r2SCAN meta-GGA predicts that Ca₂Ag₂Zn₃ (C2/m) has a stiffness coefficient c46 of 0.6 GPa.